Within MACE-MPA-0 (machine-learned potential), TiAlPbLaO₆ [P4/nmm, #129] is found to have a polycrystalline shear modulus in the Voigt-Reuss-Hill approximation of 100.8 GPa, an isotropic Young's modulus in the Voigt–Reuss–Hill (VRH) scheme of 255.7 GPa, a highest phonon frequency at q = 0 for the cell used in the calculation of 794.8 1/cm, a relative energy vs. F4̄3m ordering of 14.56 meV per atom, a Poisson's ratio (Hill) of 0.268 and a longitudinal wave speed cL in a polycrystal of 6.643 km/s.
Within PET-OMAD-S (machine-learned potential), Na2Mg5Sn3 [I4/mmm] is found to have a polycrystalline shear modulus in the Voigt-Reuss-Hill approximation of 11.11 GPa, an isotropic Young's modulus in the Voigt–Reuss–Hill (VRH) scheme of 29.27 GPa, a C11 of 46.34 GPa, a C12 of 9.28 GPa, a C13 of 22.07 GPa and a C33 of 42.87 GPa.
Within PET-OMat-S (machine-learned potential), PtPdGeSi [Pmn2₁, #31] is found to have a polycrystalline shear modulus in the Voigt-Reuss-Hill approximation of 51.49 GPa and an isotropic Young's modulus in the Voigt–Reuss–Hill (VRH) scheme of 137.8 GPa.
Al₂CuAg [Pmm2, #25] was studied in PET-MAD-S 1.6 (machine-learned potential), where its polycrystalline shear modulus in the Voigt-Reuss-Hill approximation equals 41.70 GPa, its isotropic Young's modulus in the Voigt–Reuss–Hill (VRH) scheme equals 109.7 GPa, its Poisson's ratio (Hill) equals 0.315, its longitudinal wave speed cL in a polycrystal equals 4.970 km/s, its vt (polycrystal) equals 2.584 km/s and its elastic Debye temperature θD equals 349.2 K.
AlInS₃ [P6₃/mmc, #194] was studied in SevenNet-0 (machine-learned potential), where its polycrystalline shear modulus in the Voigt-Reuss-Hill approximation equals 21.89 GPa, its isotropic Young's modulus in the Voigt–Reuss–Hill (VRH) scheme equals 59.94 GPa, its C11 equals 95.69 GPa, its C12 equals 72.81 GPa, its C13 equals 54.62 GPa and its C33 equals 132.9 GPa.
SnCSi₆ [R3m, #160] was studied in MACE-MPA-0 (machine-learned potential), where its polycrystalline shear modulus in the Voigt-Reuss-Hill approximation equals 28.54 GPa, its isotropic Young's modulus in the Voigt–Reuss–Hill (VRH) scheme equals 75.83 GPa, its C11 equals 107.8 GPa, its C12 equals 46.82 GPa, its C13 equals 56.56 GPa and its C33 equals 133.1 GPa.
Within DFT (PBEsol), zinc oxide (ZnO) [F4̄3m, #216] is found to have a polycrystalline shear modulus in the Voigt-Reuss-Hill approximation of 39.51 GPa, an isotropic Young's modulus in the Voigt–Reuss–Hill (VRH) scheme of 108.7 GPa, a C11 of 170.9 GPa, a C12 of 132.6 GPa and a C44 of 63.80 GPa. As measured, ZnO (P63mc) has a shear modulus of 45.5 GPa (298 K, isotropic average from single-crystal elastic constants) and a Young's modulus of 123.5 GPa (polycrystal, 298 K).
Pt₂GeSi [Pmma, #51] was studied in PET-OMat-S (machine-learned potential), where its polycrystalline shear modulus in the Voigt-Reuss-Hill approximation equals 46.92 GPa and its isotropic Young's modulus in the Voigt–Reuss–Hill (VRH) scheme equals 127.9 GPa.